DFT results

At the DFT-PBEsol level, Cu2BaGeSe4 (space group No. 23) (-0.75% biaxial strain in the (001) plane) shows an energy difference ΔE with respect to the unstrained lattice of 0.635 meV/atom and a mean biaxial stress (tension positive) of -0.548 GPa.
At the r2SCAN+rVV10 level, PbAt2 (space group No. 186) (-1.2% uniaxial strain along [11-20]) shows an energy difference ΔE with respect to the unstrained lattice of 0.402 meV/atom and a uniaxial stress σ (positive in tension) of -0.244 GPa.
At the MACE-MPA-0 (machine-learned potential) level, Cu3N (space group Pm-3m) (+1.5% uniaxial strain along [111]) shows an energy difference ΔE with respect to the unstrained lattice of 0.590 meV/atom and a uniaxial stress σ (positive in tension) of 0.950 GPa.
At the DFT-HSE06 level, PbSnIn8 (space group No. 12) (-1.6% biaxial strain in the (010) plane) (remark: doubtful: the k-mesh, or the interpolation on it, may be too coarse) shows an energy difference ΔE with respect to the unstrained lattice of 2.416 meV/atom.
According to DFT-PBEsol, Sn3Si7 (space group I-4m2) (-1.5% uniaxial strain along [110]) has an energy difference ΔE with respect to the unstrained lattice of 1.402 meV/atom and a uniaxial stress σ (positive in tension) of -1.185 GPa.
At the SG4 level, GaIn2AsSb2 (space group No. 156) (-1.5% biaxial strain in the (0001) plane) shows an energy difference ΔE with respect to the unstrained lattice of 4.475 meV/atom and a mean biaxial stress (tension positive) of -1.583 GPa.
At the DFT (LDA) level, Ag2BiAsO6 (space group C2) (-1.2% uniaxial strain along [100]) shows an energy difference ΔE with respect to the unstrained lattice of 0.837 meV/atom and a uniaxial stress σ (positive in tension) of -1.674 GPa.
According to r2SCAN+SOC, GaCu2BS4 (space group No. 82) (+4.5% uniaxial strain along [100]) has an energy difference ΔE with respect to the unstrained lattice of 9.197 meV/atom and a uniaxial stress σ (positive in tension) of 4.123 GPa.